DFT results

revPBE0 predicts that MgZnCuInS₄ (I4̄, #82) has a calculated lowest direct bandgap of 2.996 eV. MACE-MPA-0 (machine-learned potential) gives MnNi2Al (Fm-3m) (remark: without LO-TO splitting) a highest optical phonon frequency at Γ of 311 cm^-1. vdW-DF predicts that HfRuI₂Br₄ (C2/m, #12) (remark: doubtful) has a me* of 1.00 m_e. GLLB-SC predicts that BaSbH (R3m, #160) has a me* of 0.41 m_e.